| compound | symmetry | experiment | theory | result |
|---|---|---|---|---|
| ZrSi2-type hafnium digermanide | - | - | r²SCAN | density 10.05 g/cm³; energy above competing phases -22 meV/atom; states at Fermi level 0.26 per eV per atom |
| Ca2InPN4 | P21 | - | r²SCAN | density 4.32 g/cm³; energy above competing phases 114 meV/atom; cohesive energy 4.55 eV/atom |
| monoclinic Y₆CN₂ | C2/m, No. 12 | - | r²SCAN | density 4.84 g/cm³; energy above competing phases 38 meV/atom; cohesive energy 5.63 eV/atom; states at Fermi level 0.48 per eV per atom |
| cubic Y₃Ni₆Ga₂ | Im-3m, No. 229 | - | r²SCAN | density 7.27 g/cm³; energy above competing phases -12 meV/atom; cohesive energy 4.70 eV/atom; states at Fermi level 0.64 per eV per atom |
| rhombohedral CrTi₃Te₆ | R-3, No. 148 | - | r²SCAN | density 6.09 g/cm³; energy above competing phases 12 meV/atom; cohesive energy 3.87 eV/atom; states at Fermi level 0.57 per eV per atom |
| monoclinic Ba₂Cd₂As₃ | C2/m, No. 12 | - | r2SCAN+rVV10 | density 6.00 g/cm³; energy above competing phases -1 meV/atom; cohesive energy 3.30 eV/atom |
| trigonal PrCrTeO₆ | P-31c, No. 163 | - | r2SCAN+U | density 5.81 g/cm³; energy above competing phases -23 meV/atom |
| monoclinic Na₄Ni₃Sb₂O₁₀ | C2/m, No. 12 | - | r2SCAN+U | density 5.13 g/cm³; energy above competing phases 18 meV/atom |
| hexagonal trinickel nitride (Ni₃N) | P6₃22, No. 182 | Ni3N (hexagonal, P6322): density = 7.66 g/cm³ | r²SCAN | density 8.22 g/cm³; energy above competing phases 31 meV/atom; cohesive energy 4.66 eV/atom; states at Fermi level 0.53 per eV per atom |
| CaCuMg30O32 | P4/mmm | - | r2SCAN+U | density 3.69 g/cm³; energy above competing phases 20 meV/atom |
| tetragonal ThCu₄Al₈ | I4/mmm, No. 139 | - | r²SCAN | density 5.81 g/cm³; energy above competing phases 14 meV/atom; cohesive energy 4.17 eV/atom; states at Fermi level 0.36 per eV per atom |
| rhombohedral Y₆VO₁₂ | R-3, No. 148 | - | r²SCAN | density 5.16 g/cm³; energy above competing phases 99 meV/atom; cohesive energy 6.82 eV/atom; states at Fermi level 0.45 per eV per atom |
| hexagonal Sr₃(BO₃)P | P6₃/mmc, No. 194 | - | r2SCAN+rVV10 | density 3.88 g/cm³; energy above competing phases -41 meV/atom; cohesive energy 5.64 eV/atom |
| Sr3FeSi2O8 | Pmc21 | - | r2SCAN+U | density 4.19 g/cm³; energy above competing phases 107 meV/atom |
| orthorhombic LiEuSn | Pnma, No. 62 | - | r²SCAN | density 5.84 g/cm³; energy above competing phases 20 meV/atom; cohesive energy 2.97 eV/atom; states at Fermi level 1.06 per eV per atom |
| rhombohedral CoNi₄H | R-3m, No. 166 | - | r²SCAN | density 8.94 g/cm³; energy above competing phases 33 meV/atom; cohesive energy 4.26 eV/atom; states at Fermi level 0.82 per eV per atom |
| Pd3Cu13 | Amm2 | - | r²SCAN | density 9.77 g/cm³; energy above competing phases 13 meV/atom; cohesive energy 4.00 eV/atom; states at Fermi level 0.29 per eV per atom |
| orthorhombic ErFeC₂ | Amm2, No. 38 | - | r²SCAN | density 8.59 g/cm³; energy above competing phases 29 meV/atom; states at Fermi level 0.40 per eV per atom |
| rhombohedral calcium thioaluminate (CaAl₂S₄) | R-3m, No. 166 | - | r2SCAN+rVV10 | density 2.38 g/cm³; energy above competing phases 120 meV/atom; cohesive energy 4.67 eV/atom |
| tetragonal Ti₄CN₃ | I4/mmm, No. 139 | - | r²SCAN | density 5.29 g/cm³; cohesive energy 6.82 eV/atom; states at Fermi level 0.305 per eV per atom |
| tetragonal Pd₂Cu₅Ga | P4/mmm, No. 123 | - | r²SCAN | density 9.84 g/cm³; energy above competing phases 35 meV/atom; cohesive energy 4.03 eV/atom; states at Fermi level 0.20 per eV per atom |
| rhombohedral aluminium monosulfide (AlS) | R3m, No. 160 | - | rev-vdW-DF2 | density 2.25 g/cm³; energy above competing phases 21 meV/atom |
| GaAlN2 | P3m1 | - | r²SCAN | density 4.75 g/cm³; energy above competing phases 9 meV/atom; cohesive energy 5.13 eV/atom |
| LiSb4Se7 | P-3m1 | - | r2SCAN+rVV10 | density 5.70 g/cm³; energy above competing phases 26 meV/atom; cohesive energy 3.04 eV/atom; states at Fermi level 0.30 per eV per atom |